Calculated properties

AlSc4YN6 [No. 8], neutral Y on the Sc site (site 2 of 4), 24-atom supercell, referenced to the pure elements by DFT-r2SCAN => energy of formation 1.09 eV
Ga5InSb6 [No. 146], neutral In on the Ga site (site 2 of 3), 24-atom supercell, referenced to the pure elements by r2SCAN+SOC (remark: doubtful: it includes the strain energy of another functional's geometry) => energy of formation 0.11 eV
Al2GaSc2N5 [No. 160], neutral vacancy on the Sc sublattice (site 2 of 2), 40-atom supercell, referenced to the pure elements by r2SCAN-L (remark: doubtful: it includes the strain energy of another functional's geometry) => energy of formation 8.36 eV
RuCu3Zn4 [P4/mmm], neutral Ru vacancy, 32-atom cell, from the pure elements by DFT-PBEsol => energy of formation 0.51 eV